When the reaction Ru(tmm)(CO)3 → Ru(tmm)(CO)2* + CO* (Ru(tmm)(CO)3 = tricarbonyl(trimethylenemethane)ruthenium) at a full inhibitor layer of hexanethiol (bound by HexSH → C6H13S* + ½ H2; 6.1 per nm²), less one molecule per cell, on bare Cu(111) (1.48 nm² cell) is calculated with r²SCAN+rVV10 (remark: not checked against measurements; the inhibitors move aside, over an unknown barrier), the reaction energy before product desorption, relative to the separated reactants is 1.96 eV. We ran rev-vdW-DF2 on the surface reaction AlBrCl3* → AlCl3* + Br* on the Al-terminated γ-TiAl(110) surface (remark: this method puts whole depositions too far uphill) and found that its ΔE_rxn (species adsorbed separately) is -0.34 eV. When the transfer of SiH from adsorbed cyclo[CH(SiH)CHCHCHCH] to the Si-terminated TiSi(210) surface (axes b < c < a) to leave adsorbed cyclopentadienyl is calculated with optB88-vdW//rev-vdW-DF2 (remark: not checked against measurements), the ΔE_rxn (species adsorbed separately) is -0.36 eV. When the reaction Si-H* + PH2(tBu) → Si-PH(tBu)* + H2 (PH2(tBu) = (tert-butyl)phosphine) on Si(110) at 1 ML H coverage (one H on every top-layer Si) (simulation cell cross-section 1.25 nm²) is calculated with r²SCAN+rVV10 (remark: not checked against measurements), the reaction energy before product desorption, relative to the separated reactants is -0.27 eV, the reaction energy between isolated reactants and isolated products is -0.22 eV and the desorption energy E_des of the gas-phase product is 0.05 eV. When the reaction [CH3S]* + Ru(tmm)(CO)3 → [CH3S]Ru(tmm)(CO)2* + CO (Ru(tmm)(CO)3 = tricarbonyl(trimethylenemethane)ruthenium) at a full inhibitor layer of methanethiol (bound by MeSH → CH3S* + ½ H2; 6.2 per nm²) on bare TiN(100) slab (simulation cell cross-section 1.78 nm²) is calculated with rev-vdW-DF2//r²SCAN+rVV10 (remark: not checked against measurements), the reaction energy between isolated reactants and isolated products is 1.18 eV. When CH2OH(a) → CHOH(a) + H(a) on the Rh(111) facet is calculated with optB88-vdW//rev-vdW-DF2 (remark: not checked against measurements), the ΔE_rxn (species adsorbed separately) is -0.12 eV. When splitting of chemisorbed Ta(CH3)3Cl2 into adsorbed Ta(CH2)(CH3)2Cl2 and a hydrogen adatom on Si-terminated TaSi2(10-12) is calculated with r²SCAN+rVV10//rev-vdW-DF2 (remark: this method puts whole depositions too far uphill), the ΔE_rxn (species adsorbed separately) is -0.77 eV. We ran r²SCAN+rVV10//rev-vdW-DF2 on the bond-breaking step that turns adsorbed CH3CH(CH3)CH3 into adsorbed CH3CH(CH2)CH3 plus hydrogen adatom on Al/Sc-terminated Al3Sc(111) (remark: not checked against measurements) and found that its ΔE_rxn (species adsorbed separately) is 0.09 eV. When the reaction MoO(Cp)* → Mo(Cp)* + O* on Mo(110) is calculated with optB88-vdW//rev-vdW-DF2 (remark: this method puts whole depositions too far uphill), the ΔE_rxn (species adsorbed separately) is -0.06 eV. When BH2Br(a) → BHBr(a) + H(a) on the W(110) facet is calculated with rev-vdW-DF2 (remark: not checked against measurements), the ΔE_rxn (species adsorbed separately) is -0.04 eV. When the reaction N-H* + Ru(tmm)(CO)3 → N-Ru(CO)3(tmm·H)* (Ru(tmm)(CO)3 = tricarbonyl(trimethylenemethane)ruthenium) at a full inhibitor layer of dichlorodimethylsilane (bound by SiMe2Cl2 + H* → SiC2H6Cl* + HCl; 2.6 per nm²) on amorphous Si3N4 with 4.3 NH2 and 4.3 NH per nm² (1.16 nm² cell) is calculated with ωB97M-V//r²SCAN+rVV10 (remark: not checked against measurements; its edge-sharing tetrahedra may be unusually reactive; one patch of a glass that a learned potential made; the slab has a lower form), the reaction energy before product desorption, relative to the separated reactants is 1.90 eV. We ran optB88-vdW//rev-vdW-DF2 on the reaction Ru(chd)* → Ru(cyclo[CH2CHCHCHCHCH])* + H* on Ru/Si-terminated CsCl-type RuSi(110) (chd: 1,3-cyclohexadiene) (remark: this method puts whole depositions too far uphill) and found that its ΔE_rxn (species adsorbed separately) is 0.16 eV. When the etch step (*Ge)(*GeCl)(*Si)SiCl + H(g) → (*Ge)(*Si)SiHCl + *GeCl• (H• breaking the Si-Ge dimer bond, from the Si side) on Si0.5Ge0.5(100)-(2×1) surface, each dimer atom capped by one Cl (1.22 nm^2 surface supercell) is calculated with rev-vdW-DF2//r²SCAN+rVV10 (remark: not checked against measurements; one random arrangement of the alloy), the ΔE from the separated reactants to the product is -1.47 eV and the reaction energy from the separated reactants to the product, at the best site found is -1.63 eV. We ran r²SCAN on r²SCAN+rVV10 geometries on the reaction Al-N + H2 → Al-H + H-N of one molecule with one Al-N bond in AlN glass (averaged over 3 representative bonds) (remark: the same calculation in r2SCAN+rVV10 missed its lab check on reaction energies; a learned potential made the glass; the search is unsure in glasses with a metal; many such bonds gave no path; at some sites the attacked bond doesn't fully break; at some sites it includes a lasting rearrangement of the glass) and found that its reaction energy ΔE referenced to the isolated molecule and the bare glass, negative if favorable is 1.12 eV. When SiIN(C(CH3)(NCH(CH3)2))(CH(CH3)2)* → iPr-amd* + SiI* on the Si-terminated NiSi2(111) surface (iPr-amd: N,N'-diisopropylacetamidinate) is calculated with rev-vdW-DF2 (remark: not checked against measurements), the ΔE_rxn (species adsorbed separately) is -0.10 eV. We ran optB88-vdW//rev-vdW-DF2 on the splitting of adsorbed Ta(NH3)Br4 into adsorbed Ta(NH3)Br3 and one bromine adatom on the nitrogen-terminated (10-11) plane of epsilon-phase TaN (remark: this method puts whole depositions too far uphill) and found that its ΔE_rxn (species adsorbed separately) is -1.22 eV.